* Co_1 on Ni(100): RPBE adatom–surface-atom exchange energy -0.130 eV
* single W adatom on the Mo_0.75Ga_0.25 top layer of Mo(110): r²SCAN+rVV10 (remark: the added element's arrangement is assumed) adatom–surface-atom exchange energy -1.536 eV